Simulation summary

compound  space group  case  theory  remark  result  expt.
rhombohedral AlBSb2  R3m  at 3 GPa  WC  -  density of states within about 0.2 eV of the Fermi level 0.051 states/eV per atom  -
monoclinic Sn2ZrSe6  C2/m  -  rev-vdW-DF2  -  volume 26.1 Å³/atom  -
trigonal In4Se3S  P-3m1  P-3m1 order with 17% unlike pairs  r2SCAN+D3(BJ)  doubtful: it includes the strain energy of another functional's geometry  energy relative to the P3m1 order 0.024 meV/atom  -
MnPd  Pm-3m  -  revTPSS  not the ground state  net moment 2.26 μB/atom  -
monoclinic Hf3W4Si5  Cm  +0.75% biaxial strain in the (001) plane  PBE  -  longest distance from Hf to its first shell of neighbours 3.600 Å; strain normal to the (001) plane -0.595 %  -
WTe2  -  sheet, -0.5% biaxial strain in its plane  PBEsol  without LO-TO splitting  top optical phonon 249 cm-1  -
SrAg2Si2  I4/mmm  +3% biaxial strain in the (001) plane  PBEsol  -  density of states within about 0.2 eV of the Fermi level 0.323 states/eV per atom; mean in-plane stress, positive in tension 3.356 GPa  -
monoclinic SiS2  P21/c  -  revPBE+D3(BJ)  -  lowest optical phonon at the zone centre (negative if imaginary) 90.35 cm⁻¹  -
Cd3ZnSSe3  Pm  +1.6% biaxial strain in the (001) plane  PBE  -  lattice constant a 7.081 Å; lattice constant b 4.318 Å; lattice constant c 7.242 Å; density 5.036 g/cm³; mean distance to the nearest neighbour 2.546 Å; shortest distance from Zn to its first shell of neighbours 2.377 Å  -
Bi3AsSe6  -  two-dimensional (2D) nanosheet  r2SCAN  -  computed band gap 0.91 eV  -
rutile-type CaBr2  -  at 3 GPa  r2SCAN  -  change in volume -8.098 %  -
Ta2MoCo9  R3m  -1.6% biaxial strain in the (0001) plane  PBEsol  doubtful  energy relative to the unstrained cell 11.24 meV/atom  -
orthorhombic Ta3Hf4  Imm2  -  LDA  -  density 15.53 g/cm³; mean distance to the nearest neighbour 2.819 Å; lattice constant a 2.872 Å; lattice constant b 4.642 Å; lattice constant c 20.16 Å; mean distance from the Ta site to its 12 nearest neighbours 3.001 Å  -
rhombohedral AgNaClBr  R3m  +3% biaxial strain in the (0001) plane  PBE+D3  without LO-TO splitting  top optical phonon 161 cm-1  -
Ir2GeSi  Pmn21  -  PET-OMAD-S (machine-learned potential)  -  volume 14.7 Å³/atom  -
orthorhombic Mo3WTe8  Pmm2  -  optB88-vdW  -  computed band gap 0.75 eV  -
monoclinic TaSi3C2Ge2  Cm  -  PBE  doubtful: it includes the strain energy of another functional's geometry  energy of formation 0.12 eV/atom  -
tetragonal CdMgTe2  P-4m2  +1.2% uniaxial strain along [001]  PBEsol  -  mean transverse strain -0.474 %  -
monoclinic CoPt3GeSi3  Pm  -0.5% biaxial strain in the (001) plane  PBEsol  -  density of states within about 0.2 eV of the Fermi level 0.280 states/eV per atom; energy relative to the unstrained cell 0.745 meV/atom; mean in-plane stress, positive in tension -1.581 GPa  -
HfZr5N6  P-6m2  +2% biaxial strain in the (10-10) plane  PET-OMat-S (machine-learned potential)  -  energy relative to the unstrained cell 14.07 meV/atom; mean in-plane stress, positive in tension 9.110 GPa  -
rhombohedral ZrAl2BaO6  R32  -  r2SCAN  -  computed band gap 3.52 eV  -
Ga5Al3Se8  P3m1  +2% biaxial strain in the (0001) plane, other dimensions held  PET-OMat-S+D3(BJ) (machine-learned potential)  -  energy relative to the unstrained cell 6.881 meV/atom; mean in-plane stress, positive in tension 2.156 GPa  -
spinel Rh2MnO4  -  -  PBEsol  -  net moment 0.00 μB/atom  -
Re2SSe3  -  two-dimensional (2D) nanosheet  r2SCAN  doubtful  work function 4.27 eV  -
rhombohedral AlAgO2  R-3m  -  LDA  doubtful  hole mass (harmonic mean over directions) 1.269 m_e  -
trigonal Al3In3N4As2  P3m1  +1.5% biaxial strain in the (0001) plane  r2SCAN  -  strain normal to the (0001) plane -0.982 %  -
orthorhombic BN  Fmm2  -  PBEsol  doubtful: it includes the strain energy of another functional's geometry  energy of formation -1.32 eV/atom  BN (hexagonal (graphite-like), P63/mmc): formation enthalpy = -254 kJ/mol
hexagonal AlB2As3  P-6m2  -  PET-OMat-S (machine-learned potential)  doubtful: it includes the strain energy of another functional's geometry  energy of formation 0.27 eV/atom  -
tetragonal PtRuGeSi  P4mm  -  MACE-MPA-0 (machine-learned potential)  -  energy of formation -0.32 eV/atom  -
hexagonal Co6TiGe6  P6/mmm  -  PBEsol  -  energy of formation -0.38 eV/atom  -
tetragonal GeInSbSe4  I-4m2  -  LDA  -  volume 24.2 Å³/atom  -
hexagonal TeP2  P63/mmc  on the lattice of WP2  PBE  without LO-TO splitting  top optical phonon 737 cm-1  -